| Crystal | Space group | Functional | Mean Bader basin volume (La) [Å³] | Mean Bader basin volume (Y) [Å³] | Mean Bader basin volume (Ni) [Å³] | Mean Bader basin volume (B) [Å³] | Mean Bader basin volume (N) [Å³] |
|---|---|---|---|---|---|---|---|
| B2LaN2Ni2Y | P4mm | r²SCAN | 17.6 | 13.6 | 12.2 | 6.8 | 14.3 |